Computed values

## hexagonal La2O3 (P-3m1), Si on La's site next to interstitial H, charge -2
r²SCAN results
remark: such values missed their lab check, which had only other elements
initial-state La 3d binding-energy shift from the perfect crystal (one atom 2.0 Å from the defect's centre): -0.11 eV
initial-state La 3d binding-energy shift from the perfect crystal (one atom 2.5 Å from the defect's centre): 0.07 eV
initial-state La 3d binding-energy shift from the perfect crystal (one atom 2.6 Å from the defect's centre): -0.05 eV
initial-state La 3d binding-energy shift from the perfect crystal (one atom 4.4 Å from the defect's centre): 0.00 eV
initial-state La 3d binding-energy shift from the perfect crystal (one atom 4.5 Å from the defect's centre): -0.39 eV
initial-state La 3d binding-energy shift from the perfect crystal (one atom 4.7 Å from the defect's centre): 0.00 eV